First-principles data

scalar-relativistic LDA gives the Ti–Lu pair (neutral atoms, isolated) (lowest-energy state found, with respect to the isolated atoms) (remark: not checked against measurements) an interaction energy (0.7 Å apart) of 604.0 eV, an interaction energy (0.8 Å apart) of 348.9 eV, an interaction energy (0.9 Å apart) of 204.9 eV, an interaction energy (1 Å apart) of 123.5 eV, an interaction energy (1.1 Å apart) of 75.89 eV and an interaction energy (1.2 Å apart) of 46.92 eV.

scalar-relativistic MP2 predicts that the Ga–Ta pair (neutral atoms, isolated) (lowest-energy state found, with respect to the isolated atoms) (remark: not checked against measurements; lacks spin-orbit coupling, which matters here) has an interaction energy (1.6 Å apart) of 10.81 eV, an interaction energy (2 Å apart) of 0.031 eV, an interaction energy (2.2 Å apart) of -1.197 eV and an interaction energy (2.4 Å apart) of -1.491 eV.

scalar-relativistic PBE0 gives the Ge–As pair (neutral atoms, isolated) (lowest-energy state found, with respect to the isolated atoms) (remark: not checked against measurements) an interaction energy (0.6 Å apart) of 934.3 eV, an interaction energy (0.7 Å apart) of 543.5 eV, an interaction energy (0.8 Å apart) of 305.2 eV, an interaction energy (0.9 Å apart) of 178.6 eV, an interaction energy (1 Å apart) of 108.8 eV and an interaction energy (1.1 Å apart) of 68.10 eV.

scalar-relativistic ωB97M-V gives the Ar–Zn pair (neutral atoms, isolated) (lowest-energy state found, with respect to the isolated atoms) (remark: not checked against measurements) an interaction energy (1.1 Å apart) of 54.71 eV, an interaction energy (1.2 Å apart) of 36.93 eV, an interaction energy (1.3 Å apart) of 25.02 eV, an interaction energy (1.4 Å apart) of 17.08 eV, an interaction energy (1.5 Å apart) of 11.81 eV and an interaction energy (1.6 Å apart) of 8.293 eV.

scalar-relativistic CCSD(T) predicts that an isolated pair of neutral He and Ni atoms (lowest electronic state found, relative to the separate atoms) (remark: not checked against measurements; less sure, as one determinant describes the pair poorly) has an interaction energy (1.2 Å apart) of 2.670 eV, an interaction energy (1.3 Å apart) of 1.700 eV, an interaction energy (1.8 Å apart) of 0.483 eV, an interaction energy (2 Å apart) of 0.397 eV and an interaction energy (2.2 Å apart) of 0.367 eV.

scalar-relativistic MP2 predicts that the Ne–Tl pair (neutral atoms, isolated) (lowest-energy state found, with respect to the isolated atoms) (remark: not checked against measurements; lacks spin-orbit coupling, which matters here) has an interaction energy (2.6 Å apart) of 0.169 eV, an interaction energy (2.8 Å apart) of 0.067 eV and an interaction energy (3 Å apart) of 0.020 eV.

scalar-relativistic PBE0 predicts that the H–S pair (neutral atoms, isolated) (lowest-energy state found, with respect to the isolated atoms) (remark: not checked against measurements) has an interaction energy (0.05 Å apart) of 3331.5 eV, an interaction energy (0.07 Å apart) of 2141.2 eV, an interaction energy (0.1 Å apart) of 1286.6 eV, an interaction energy (0.125 Å apart) of 908.9 eV, an interaction energy (0.15 Å apart) of 672.0 eV and an interaction energy (0.2 Å apart) of 405.4 eV.

scalar-relativistic CCSD(T) gives an isolated pair of neutral Zn and Ba atoms (lowest electronic state found, relative to the separate atoms) (remark: not checked against measurements) an interaction energy (0.45 Å apart) of 3288.2 eV, an interaction energy (0.5 Å apart) of 2363.3 eV, an interaction energy (0.6 Å apart) of 1319.8 eV, an interaction energy (0.7 Å apart) of 780.8 eV, an interaction energy (0.8 Å apart) of 469.6 eV and an interaction energy (0.9 Å apart) of 284.8 eV.

scalar-relativistic Hartree-Fock predicts that the Ne–Sr pair (neutral atoms, isolated) (lowest-energy state found, with respect to the isolated atoms) (remark: not checked against measurements) has an interaction energy (1.8 Å apart) of 3.640 eV, an interaction energy (2 Å apart) of 1.789 eV, an interaction energy (2.2 Å apart) of 0.972 eV, an interaction energy (2.4 Å apart) of 0.604 eV, an interaction energy (2.6 Å apart) of 0.421 eV and an interaction energy (2.8 Å apart) of 0.314 eV.

scalar-relativistic r2SCAN gives the Co–Br pair (neutral atoms, isolated) (lowest-energy state found, with respect to the isolated atoms) (remark: not checked against measurements) an interaction energy (0.25 Å apart) of 9717.8 eV, an interaction energy (0.3 Å apart) of 6406.7 eV, an interaction energy (0.35 Å apart) of 4282.5 eV, an interaction energy (0.4 Å apart) of 2915.4 eV, an interaction energy (0.45 Å apart) of 2063.4 eV and an interaction energy (0.5 Å apart) of 1510.6 eV.

scalar-relativistic MP2 gives the Co–Zn pair (neutral atoms, isolated) (lowest-energy state found, with respect to the isolated atoms) (remark: not checked against measurements) an interaction energy (1.2 Å apart) of 33.87 eV, an interaction energy (1.4 Å apart) of 14.57 eV, an interaction energy (1.5 Å apart) of 9.178 eV, an interaction energy (1.6 Å apart) of 5.672 eV, an interaction energy (1.8 Å apart) of 1.886 eV and an interaction energy (2 Å apart) of 0.334 eV.

scalar-relativistic Hartree-Fock predicts that the B–La pair (neutral atoms, isolated) (lowest-energy state found, with respect to the isolated atoms) (remark: not checked against measurements) has an interaction energy (0.15 Å apart) of 9274.5 eV, an interaction energy (0.2 Å apart) of 5358.8 eV, an interaction energy (0.25 Å apart) of 3317.4 eV, an interaction energy (0.3 Å apart) of 2185.4 eV, an interaction energy (0.35 Å apart) of 1521.5 eV and an interaction energy (0.4 Å apart) of 1102.4 eV.